Q: What does r2SCAN with half a core hole give for an O atom (of a hydroxyl; neighbours Ga at 1.87 Å (which has 5 O), In at 2.10 Å (6 O); H at 0.995 Å; 1.0 Å from the defect) at interstitial H (charge +1; as a hydroxyl; nearest metals Ga at 2.3 Å, In at 2.6 Å, Ga at 2.6 Å, Zn at 2.7 Å and Ga at 2.9 Å) in InGaZnO<sub>4</sub> with an amorphous structure (convolved with a 1 eV broadening function, energies calibrated on the observed peak of ZnO) (remark: such values missed their lab check; a learned potential made the glass)?
A: The O K-edge absorption threshold (taken at a cross-section of 0.25 Mb) is 533.89 eV, the spectral centroid E<sub>c</sub> of the oxygen K-edge absorption in the range 528 to 548 eV is 540.28 eV and the O K-edge absorption peak energy (single peak) is 540.5 eV.